With r2SCAN+rVV10, we obtain for Pd (single atom) / free-standing pristine 1L 1H-MoSe<sub>2</sub> (at the transition state for passing through) a deformation energy of the sheet of 5.47 eV.
Calculations on Nb<sub>Hf</sub> in polar orthorhombic hafnium oxide in Pca2<sub>1</sub>, no. 29 with DD-RSH-CAM yield a distance from the Nb atom to its nearest neighbour, O (charge +1) of 1.88 Å, a displacement of the Nb atom from the lattice site (charge +1) of 0.02 Å, a distance from the Nb atom to its nearest neighbour, O (charge 0) of 2.03 Å, a displacement of the Nb atom from the lattice site (charge 0) of 0.03 Å, a distance from the Nb atom to its nearest neighbour, O (charge -1) of 2.12 Å and a displacement of the Nb atom from the lattice site (charge -1) of 0.05 Å.